- monoclinic ordered In0.25Al0.75N (Cm, No. 8): a thermal average over PBEsol's bands (fitted to HSE06's) electrons' conductivity mass on HSE06's bands 0.272 mₑ
- NaAgCl4 (P21/c): a thermal average over PBEsol's bands (fitted to HSE06's) electrons' conductivity mass on HSE06's bands 1.299 mₑ
- orthorhombic ordered Sc0.5Al0.5N (Pmc2_1, No. 26): a thermal average over PBEsol's bands (fitted to HSE06's) electrons' conductivity mass on HSE06's bands 0.803 mₑ
- rhombohedral BiLuO3 (R3c, No. 161): a thermal average over PBEsol's bands (fitted to HSE06's, with spin-orbit coupling) electrons' conductivity mass on HSE06's bands 0.980 mₑ
- CdSc2Se4 (Fd-3m): a thermal average over PBEsol's bands (fitted to HSE06's) electrons' conductivity mass on HSE06's bands 0.257 mₑ
- orthorhombic Li2Si2O5 (Ccc2, No. 37): a thermal average over PBEsol's bands (fitted to HSE06's) electrons' conductivity mass on HSE06's bands 0.563 mₑ
- Cd2SiS4 (I-42m): a thermal average over PBEsol's bands (fitted to HSE06's) electrons' conductivity mass on HSE06's bands 0.272 mₑ
- TbHBr2 (P63/mmc): a thermal average over PBEsol's bands (fitted to HSE06's) electrons' conductivity mass on HSE06's bands 1.118 mₑ
- tetragonal PdHo2RaO5 (P4/mbm, No. 127): a thermal average over PBEsol's bands (fitted to HSE06's) electrons' conductivity mass on HSE06's bands 2.948 mₑ
- trigonal Zn2SrAs2 (P-3m1, No. 164): a thermal average over PBEsol's bands (fitted to HSE06's) electrons' conductivity mass on HSE06's bands 0.178 mₑ
- monoclinic CdAg2SiSeS3 (Cm, No. 8): a thermal average over PBEsol's bands (fitted to HSE06's, with spin-orbit coupling) electrons' conductivity mass on HSE06's bands 0.219 mₑ
- ZnAlSbTe (R3m): a thermal average over PBEsol's bands (fitted to HSE06's, with spin-orbit coupling) electrons' conductivity mass on HSE06's bands 0.155 mₑ